First-principles data

Crystal	Space group	Theory	Result
intermetallic Pd$_{2}$PtAu	R$\bar{3}$m	r2SCAN	unscreened plasma energy of the conduction electrons 6.08 eV; minimum unscreened plasma energy over polarizations 5.17 eV; plasmonic FOM (−Re ε/Im ε) at 633 nm 0.74; solar absorptance of an opaque sample 27 %; luminous transmittance T$_{lum}$ for a 10 nm thin film 21 %; energy width ΔE of the hyperbolic window 0.00 eV
zirconium rhodium aluminum boride (Zr$_{2}$Rh$_{5}$AlB$_{2}$)	P4/mbm	r2SCAN	unscreened plasma energy of the conduction electrons 4.03 eV; minimum unscreened plasma energy over polarizations 1.90 eV; lowest plasmon frequency 13.99 eV; solar absorptance of an opaque sample 46 %; luminous transmittance T$_{lum}$ for a 10 nm thin film 25 %; energy width ΔE of the hyperbolic window 0.00 eV